Computed values

* rearranged F-containing amorphous Al2O3 after replacement of 5.4 O/nm² with 2 F each, 1.11 nm² cell: r2SCAN+rVV10 (remark: a rebuilt layer, which a real surface needn't reach; one patch of a glass that a learned potential made) LUMO energy of the top half of the slab with respect to the vacuum level -3.43 eV